Within DFT-r2SCAN, W diffusion along the coincidence-site-lattice interface between Rh(111) and Al-terminated α-Al₂O₃(0001) (commensurate 3:1 interface supercell, rotated 30°, Al₂O₃ strained -2.2%/-2.2%) (remark: this method missed its lab check; an idealized interface; the cell's two interfaces act on each other across the thin layer) is found to have a migration barrier of the pair of substitutional W and a vacancy on Rh sites (along [-101]) of 2.26 eV and a migration barrier of the pair of substitutional W and a vacancy on Rh sites (along [1-21]) of 2.26 eV.